DFT results

Crystal & System & Functional & Remark & ΔE$_{B}$(O 1s, initial state) with respect to the pristine-film O average [eV] & Initial-state ΔBE(O 1s) vs. the same atom without the defect [eV] \\
\hline
a-InGaZnO (In:Ga:Zn = 3:1:1) & O atom (bonded to 4 In; 2.90 Å from the defect) at interstitial H (charge -1; as H on metal; nearest metals In at 1.8 Å, In at 2.3 Å, In at 2.7 Å, In at 3.0 Å and Ga at 3.2 Å) & r2SCAN & not checked against measurements; a learned potential made the glass; usually not the lowest form at this charge; without the cell's charged background, about 0.2 eV higher per unit of positive charge; with the core hole its sign may differ & -0.08 & -0.11 \\
a-InGaZnO (In:Ga:Zn = 3:1:2) & O atom (bonded to 3 In; 3.86 Å from the defect) at interstitial H (charge +1; as a hydroxyl; nearest metals In at 2.4 Å, In at 2.4 Å, Ga at 2.4 Å, Zn at 2.6 Å and Zn at 3.2 Å) & r2SCAN & not checked against measurements; a learned potential made the glass; without the cell's charged background, about 0.2 eV higher per unit of positive charge; with the core hole its sign may differ & -0.46 & 0.25 \\
a-InGaZnO (In:Ga:Zn = 1:4:1) & O atom (bonded to 3 Ga; 3.66 Å from the defect) at an O vacancy holding two H (charge +2; as one H on metal and a hydroxyl; the missing O was bonded to 3 Ga and 1 Zn; nearest metals Ga at 1.8 Å, Ga at 2.0 Å, Ga at 2.4 Å, Zn at 2.7 Å and Ga at 3.5 Å) & r2SCAN & not checked against measurements; a learned potential made the glass; without the cell's charged background, about 0.2 eV higher per unit of positive charge; with the core hole its sign may differ & -0.35 & -0.11 \\
amorphous In-Ga-O with In:Ga = 3:1 & O atom (bonded to 1 In and 2 Ga; 2.80 Å from the defect) at an O vacancy holding one H (charge +1; as H on metal; the missing O was bonded to 3 In and 1 Ga; nearest metals Ga at 1.8 Å, In at 2.2 Å, In at 2.3 Å, In at 2.8 Å and Ga at 3.4 Å) & r2SCAN & not checked against measurements; a learned potential made the glass; without the cell's charged background, about 0.2 eV higher per unit of positive charge; with the core hole its sign may differ & -0.21 & 0.07 \\
amorphous In-Ga oxide (In:Ga = 2:1) & O atom (bonded to 4 In; 3.85 Å from the defect) at interstitial H (charge +1; as a hydroxyl; nearest metals Ga at 2.4 Å, In at 2.6 Å, Ga at 2.8 Å, Ga at 2.9 Å and In at 3.0 Å) & r2SCAN & not checked against measurements; a learned potential made the glass; without the cell's charged background, about 0.2 eV higher per unit of positive charge; with the core hole its sign may differ & -0.02 & 0.06 \\
a-InGaZnO (In:Ga:Zn = 1:2:1) & O atom (bonded to 1 In, 2 Ga and 1 Zn; to 2 In, 1 Ga and 1 Zn without the defect; 2.36 Å from the defect) at an O vacancy with one H 3.9 Å away (charge -1; as H on metal; the missing O was bonded to 1 In and 2 Ga; the metals nearest to the vacant site are In at 1.4 Å, Ga at 1.7 Å, Zn at 2.2 Å, Ga at 2.8 Å and Zn at 3.6 Å) & r2SCAN & not checked against measurements; a learned potential made the glass; metals trap two of the electrons, and in HSE06 such forms are almost never as stable as charge +1; without the cell's charged background, about 0.2 eV higher per unit of positive charge; with the core hole its sign may differ & -0.37 & -0.29 \\
amorphous In-Zn-O with In:Zn = 5:1 & O atom (bonded to 4 In; 3.71 Å from the defect) at an O vacancy holding two H (charge +2; as one H on metal and a hydroxyl; the missing O was bonded to 2 In and 1 Zn; nearest metals Zn at 1.8 Å, In at 2.2 Å, In at 2.5 Å, In at 3.4 Å and In at 3.4 Å) & r2SCAN & not checked against measurements; a learned potential made the glass; without the cell's charged background, about 0.2 eV higher per unit of positive charge; with the core hole its sign may differ & 0.11 & 0.45 \\
amorphous In-Zn-O with In:Zn = 1:2 & O atom (bonded to 1 In and 3 Zn; 2.89 Å from the defect) at an O vacancy (charge +2; the missing O was bonded to 1 In and 3 Zn; nearest metals Zn at 2.3 Å, In at 2.4 Å, Zn at 2.8 Å, Zn at 2.9 Å and Zn at 3.0 Å) & r2SCAN & not checked against measurements; a learned potential made the glass; without the cell's charged background, about 0.2 eV higher per unit of positive charge; with the core hole its sign may differ & 0.72 & 0.52 \\